Crystal & Space group & Case & Functional & Result \\
\hline
Ca0.5Sr0.5SnO3 & Pnma & random alloy & DFT-r2SCAN & average first-neighbour Ca–O interatomic distance 2.57 Å; average first-neighbour Sr–O interatomic distance 2.64 Å \\
Zr₂Si₀.₂₅Ir₀.₇₅ & I4/mcm, no. 140 & randomly substituted solid solution & DFT-r2SCAN & average first-neighbour Zr–Si interatomic distance 2.81 Å; average first-neighbour Zr–Ir interatomic distance 2.82 Å; mean nearest-neighbour Si–Si distance 2.81 Å; average first-neighbour Si–Ir interatomic distance 2.74 Å; mean nearest-neighbour Ir–Ir distance 2.83 Å \\
Ni₀.₇₅Fe₂.₂₅Ge & Pm3̄m, no. 221 & randomly substituted solid solution & DFT-r2SCAN & mean nearest-neighbour Ni–Ni distance 2.56 Å; average first-neighbour Ni–Fe interatomic distance 2.58 Å; average first-neighbour Ni–Ge interatomic distance 2.54 Å; mean nearest-neighbour Fe–Fe distance 2.57 Å; average first-neighbour Fe–Ge interatomic distance 2.59 Å \\
Zn₀.₁₂₅Mg₀.₈₇₅V₂O₄ & I4₁/a, no. 88 & randomly substituted solid solution & r²SCAN+U & average first-neighbour Zn–O interatomic distance 1.97 Å; average first-neighbour Mg–O interatomic distance 1.97 Å \\
MgSi₀.₁₂₅Ge₀.₈₇₅N₂ & Pna2₁, no. 33 & randomly substituted solid solution & DFT-r2SCAN & average first-neighbour Si–N interatomic distance 1.76 Å; average first-neighbour Ge–N interatomic distance 1.86 Å \\
ZrGe0.5Si0.5O4 & I41/a & random alloy & DFT-r2SCAN & average first-neighbour Ge–O interatomic distance 1.76 Å; average first-neighbour Si–O interatomic distance 1.66 Å \\
Hf₀.₆₂₅V₀.₃₇₅O₂ & P2₁/c, no. 14 & randomly substituted solid solution & DFT-r2SCAN & average first-neighbour Hf–O interatomic distance 2.12 Å; average first-neighbour V–O interatomic distance 1.98 Å \\
Lu₀.₈₇₅Bi₀.₁₂₅VO₄ & I4₁/amd, no. 141 & randomly substituted solid solution & DFT-r2SCAN & average first-neighbour Lu–O interatomic distance 2.33 Å; average first-neighbour Bi–O interatomic distance 2.41 Å \\